1. V-Fe compound VFe (space group Pm-3m, no. 221): BLYP (remark: doubtful) density of states within about 0.2 eV of the Fermi level 1.171 states/eV per atom, mean Fermi velocity 3.127 10⁵ m/s, spin polarisation near the Fermi level 51.32 %, largest spin moment on one atom 1.436 μB [measured: ordered moment 1.14 μB (CsCl type, ordered, for Fe, approximate, derived from sublattice moments of 80% ordered sample)]